Within PBEsol, the band of the torsion of CH3 bonded to Ru and Si (2 modes per cell) at the reacting site before the step Cl* + SiMe3* → SiMe3Cl (earlier: SiMe3Cl dissociates at its bond to Cl) on clean Ru(0001) surface (simulation cell of 1.0 nm²) (remark: not checked against measurements) is found to have an infrared intensity (per cell, field normal to the surface) of 3.7 km/mol. The band of the rock of NH2 bonded to Si (the 3rd highest in wavenumber of 3 such; one mode per cell) at the reacting site after the step N-HfCl(NH2)2* + NH3 → N-Hf(NH2)3* + HCl (earlier: HfCl4 binds at N-H and loses Cl as HCl, then NH3 replaces the grafted group's Cl with NH2, releasing HCl (twice)) on β-Si3N4(0001) with 6.0 NH2 and 6.0 NH per nm² (1.5 nm² cell) was studied in rev-vdW-DF2 (remark: not checked against measurements; the product may have lower forms; less sure, as it couples to atoms that were held), where its infrared intensity (per cell, field normal to the surface) equals 0.8 km/mol. Within r2SCAN+rVV10, the band of the antisymmetric C-H stretch of CH3 bonded to Hf (2 modes per cell) at the reacting site after the step O-H* + HfCp2Me2 → O-Hf(C5H5)2Me* + CH4 on (101)-oriented alpha-cristobalite SiO₂ with 4.9 Q3 Si-OH surface sites per nm² (simulation cell of 1.6 nm²) (remark: not checked against measurements; the product may have lower forms) is found to have an infrared intensity (per cell, field normal to the surface) of 11 km/mol. Within PBEsol, the band of the rock of CH3 bonded to Si (mixed with the antisymmetric Si-C stretch of CH3 bonded to Si; the 2nd highest in wavenumber of 3 such; 2 modes per cell) at the reacting site after the step O-H* + SiMe3(NMe2) → O-SiMe3* + HNMe2 on a-InGaZnO₄ (6.9 OH/nm²) (simulation cell of 1.2 nm²) (remark: not checked against measurements; one small patch, and a learned potential made the glass; the product may have lower forms) is found to have an infrared intensity (per cell, field normal to the surface) of 12 km/mol. Within PBEsol, the band of the bend of GeH bonded to three Si (4 modes per cell) at the reacting site before the step H* + H* → H2(g) (at two top atoms that face each other across a trough (Ge-H and Ge-H)) on H-covered Si(110) (1.3 nm² cell) (remark: not checked against measurements) is found to have an infrared intensity (per cell, field normal to the surface) of 1.4 km/mol. Within rev-vdW-DF2, the band of the Zr-O stretch of O bonded to Mo and Zr (mixed with the Mo-O stretch of O bonded to Mo and three Zr; Mo-Cl stretch of Cl bonded to Mo; one mode per cell) at the reacting site after the step MoO2Cl2 → MoO2Cl* + Cl* on adsorbate-free monoclinic ZrO₂(-111) (simulation cell of 1.3 nm²) (remark: not checked against measurements; the product may have lower forms) is found to have an infrared intensity (per cell, field normal to the surface) of 29 km/mol. Within PBEsol, the band of the skeletal bend at O bonded to Al, C and two Mo (mixed with the rock of CH3 bonded to C; one mode per cell) at the reacting site after the step AlMe2(OiPr) → AlMe(OiPr)* + Me* on bare Mo(110) (1.1 nm² cell) (remark: not checked against measurements; the product may have lower forms) is found to have an infrared intensity (per cell, field normal to the surface) of 1.4 km/mol. The band of the symmetric C-H stretch of CH3 bonded to C (2 modes per cell) at the reacting site after the step O-H* + GaEt3 → O-GaEt2* + C2H6 on hydroxylated monoclinic HfO₂(-111) with terminal and bridging OH densities of 2.3 and 2.3 nm⁻² respectively (simulation cell of 1.3 nm²) was studied in PBEsol (remark: not checked against measurements; the product may have lower forms), where its infrared intensity (per cell, field normal to the surface) equals 26 km/mol. Within rev-vdW-DF2, the band of the O-H stretch of weakly hydrogen-bonded OH bonded to two Al (the higher in wavenumber of 2 such; one mode per cell) at the reacting site before the step O-SiMe3* + Al2Me6 → O-Al2Me5* + SiMe4 (earlier: SiMe3(NMe2) binds at O-H and loses NMe2 as HNMe2) on hydroxyl-terminated α-Al₂O₃(0001) (15.3 μ-OH/nm²) (simulation cell of 1.4 nm²) (remark: not checked against measurements) is found to have an infrared intensity (per cell, field normal to the surface) of 54 km/mol. The band of the As-H stretch of AsH bonded to As and two Ga (4 modes per cell) on GaAs(100)-(2×2), ending in As dimers with one H each (1.3 nm² cell) was studied in r2SCAN+rVV10 (remark: not checked against measurements), where its infrared intensity (per cell, field normal to the surface) equals 39 km/mol. Within r2SCAN+rVV10, the band of the O-H stretch of weakly hydrogen-bonded OH bonded to three La (2 modes per cell) at the reacting site after the step O-H* + MoO2Cl2 → O-MoO2Cl* + HCl on hydroxylated h-La₂O₃(0001) (10.0 OH nm⁻²) (simulation cell of 1.2 nm²) (remark: not checked against measurements; one of several forms of this termination; the product may have lower forms) is found to have an infrared intensity (per cell, field normal to the surface) of 34 km/mol.